With HSE06-D3(BJ)//r²SCAN+rVV10, we obtain for the reaction Co* + 2 Cl* + en(g) → Co vacancy + CoCl2(en)(g) (en = ethylenediamine) at a top Co atom (originally bonded to 5 Cl) on CoCl2(10-14) (1.49 nm² cell) (remark: not checked against measurements) an energy change of the overall reaction per etched atom of 0.88 eV.
Calculations on gaseous SiI3⁺ (singlet, cation of: triiodosilyl radical) with ωB97X-D3(BJ) yield a q_Hirshfeld(Si) of 0.33 e and a Hirshfeld charge per I atom of 0.22 e.